* triclinic GeLi$_2$O$_4$Rb$_2$(001) surface (space group P$\bar{1}$), top layer Rb, then O: r2SCAN meta-GGA outer atoms move out from slab middle (Rb) -0.04 Å
* Sc3Ge7 (space group Cmmm), (110) surface, ending in half a plane of Ge over Ge and Sc: r2SCAN meta-GGA outer atoms move out from slab middle (Ge) 0.16 Å
* orthorhombic B$_3$CNb$_3$(110) surface (space group Cmcm), top layer Nb, then Nb and C: r2SCAN meta-GGA outer atoms move out from slab middle (Nb) -0.16 Å
* cubic RhRuSnZn(100) surface (space group F$\bar{4}$3m), top layer half a plane of RuRh, then ZnSn: r2SCAN meta-GGA outer atoms move out from slab middle (Ru) -0.24 Å, outer atoms move out from slab middle (Rh) -0.27 Å
* monoclinic C$_2$H$_6$CdO$_6$ (cadmium formate dihydrate) (space group P2$_1$/c), (010) face, top layer HO, then O: r²SCAN+rVV10 outer atoms move out from slab middle (O) -0.25 Å, outer atoms move out from slab middle (H) 0.27 Å
* cubic AuBiPd$_2$(100) surface (space group Fm$\bar{3}$m), top layer half a plane of Pd, then AuBi: r2SCAN meta-GGA outer atoms move out from slab middle (Pd) -0.43 Å
* Sc6RuZn5 (space group Cmmm), (100) surface, ending in Sc6RuZn5 over Sc6RuZn5: r2SCAN meta-GGA outer atoms move out from slab middle (Ru) -0.37 Å
* Al2SbAs (space group I-42d), (001) surface, ending in half a plane of Al over SbAs: r²SCAN+rVV10 outer atoms move out from slab middle (Al) -1.66 Å
* rhombohedral CuF$_6$Sr(10$\bar{1}$1) surface (space group R$\bar{3}$m), top layer half a plane of Sr, then 2 F: r2SCAN meta-GGA outer atoms move out from slab middle (Sr) -0.58 Å
* hexagonal CuHoPb(10$\bar{1}$0) surface (space group P6$_3$mc), top layer half a plane of Ho, then CuPb: r2SCAN meta-GGA outer atoms move out from slab middle (Ho) -0.53 Å
* orthorhombic ordered Sn$_{0.875}$Ge$_{0.125}$O$_2$(010) surface (space group Immm), top layer 4 O, then Sn$_7$GeO$_8$: r2SCAN meta-GGA outer atoms move out from slab middle (O) 0.04 Å
* tetragonal CoZr$_2$(110) surface (space group I4/mcm), top layer half a plane of Zr, then Zr: r2SCAN meta-GGA outer atoms move out from slab middle (Zr) -0.36 Å
* monoclinic SrV$_2$O$_6$ (strontium metavanadate) (space group C2/c), (100) face, top layer half a plane of O, then O, V, half a plane of O and Sr: r2SCAN meta-GGA outer atoms move out from slab middle (O) 0.11 Å
* orthorhombic BaCuLaS$_3$(101) surface (space group Pnma), top layer Cu, then S and S: r2SCAN meta-GGA outer atoms move out from slab middle (Cu) -0.43 Å
* LaCuZr2N4 (space group Cmcm), (100) surface, ending in LaCuZr2N4 over LaCuZr2N4: r2SCAN meta-GGA outer atoms move out from slab middle (La) 0.07 Å, outer atoms move out from slab middle (Cu) 0.47 Å, outer atoms move out from slab middle (Zr) -0.21 Å
* monoclinic CoLa$_8$Rh$_2$Ru(001) surface (space group P2/m), top layer half a plane of Rh, then 2 La: r2SCAN meta-GGA outer atoms move out from slab middle (Rh) -0.42 Å